Simulation summary

Formula & Space group & Case & Theory & Remark & Result \\
\hline
tetragonal AlInCu$_2$S$_4$ & I-4 & Al vacancy & r²SCAN with HSE06 band edges & further charges may be stable & number of unpaired electrons (q = 0) 3; number of unpaired electrons (q = -1) 2; number of unpaired electrons (q = -2) 1; number of unpaired electrons (q = -3) 0.00 \\
SrBi6O4(PO4)4 & P-1 & Li on Sr's site & r²SCAN with HSE06 band edges & further charges may be stable & number of unpaired electrons (q = 0) 1; number of unpaired electrons (q = -1) 0.00 \\
monoclinic gallium vanadate & C2/m & Si at the Ga position & r²SCAN with HSE06 band edges & further charges may be stable & number of unpaired electrons (q = +1) 0.00; number of unpaired electrons (q = 0) 1 \\
KBaYSi2O7 & P21/c & Sr on K's site & r²SCAN with HSE06 band edges & further charges may be stable & number of unpaired electrons (q = +1) 0.00; number of unpaired electrons (q = 0) 1 \\